DFT results

r2SCAN predicts that Sc3ZrO (#8) has an elastic constant (C11) of 166 GPa, an elastic constant (C12) of 51.1 GPa, an elastic constant (C13) of 50.8 GPa, an elastic constant (C22) of 160 GPa, an elastic constant (C23) of 60.7 GPa and an elastic constant (C33) of 157 GPa.
r2SCAN gives V12GaSi3 (Pmmm) an elastic constant (C11) of 331 GPa, an elastic constant (C12) of 133 GPa, an elastic constant (C13) of 135 GPa, an elastic constant (C22) of 331 GPa, an elastic constant (C23) of 132 GPa and an elastic constant (C33) of 330 GPa.
r2SCAN predicts that Ca3Rh2Si4 (#12) has an elastic constant (C44) of 50.8 GPa, an elastic constant (C55) of 47.5 GPa, an elastic constant (C66) of 60.5 GPa, an elastic constant (C15) of 17.0 GPa, an elastic constant (C25) of -11.5 GPa and an elastic constant (C35) of -17.3 GPa.
r2SCAN gives Ca2RhIn3 (P63/mmc) an elastic constant (C11) of 104 GPa, an elastic constant (C12) of 41.4 GPa, an elastic constant (C13) of 42.4 GPa, an elastic constant (C33) of 135 GPa and an elastic constant (C44) of 44.1 GPa.
r2SCAN predicts that Y4GeN3 (#194) has an elastic constant (C11) of 253 GPa, an elastic constant (C12) of 72.1 GPa, an elastic constant (C13) of 73.1 GPa, an elastic constant (C33) of 256 GPa and an elastic constant (C44) of 91.8 GPa.
r2SCAN predicts that LaNiIrAl5 (#44) has an elastic constant (C11) of 187 GPa, an elastic constant (C12) of 72.3 GPa, an elastic constant (C13) of 42.8 GPa, an elastic constant (C22) of 202 GPa, an elastic constant (C23) of 79.7 GPa and an elastic constant (C33) of 154 GPa.
r2SCAN+U gives CuMn4O8 (C2/m) an elastic constant (C46) of 5.5 GPa.
r2SCAN predicts that YRuAl5 (#123) has an elastic constant (C11) of 208 GPa, an elastic constant (C12) of 34.4 GPa, an elastic constant (C13) of 57.6 GPa, an elastic constant (C33) of 193 GPa, an elastic constant (C44) of 82.2 GPa and an elastic constant (C66) of 57.3 GPa.
r2SCAN gives La10S19 (#86) an elastic constant (C16) of -3.4 GPa.
r2SCAN predicts that La3W2N6 (#139) (remark: elastically unstable) has an elastic constant (C11) of 256 GPa, an elastic constant (C12) of 268 GPa, an elastic constant (C13) of 101 GPa, an elastic constant (C33) of 271 GPa, an elastic constant (C44) of 72.6 GPa and an elastic constant (C66) of 121 GPa.
r2SCAN gives Sc2IrPtIn4 (#38) an elastic constant (C44) of 37.6 GPa, an elastic constant (C55) of 50.2 GPa and an elastic constant (C66) of 72.4 GPa.
r2SCAN predicts that LaYIr4 (#216) has an elastic constant (C11) of 276 GPa, an elastic constant (C12) of 159 GPa and an elastic constant (C44) of 90.4 GPa.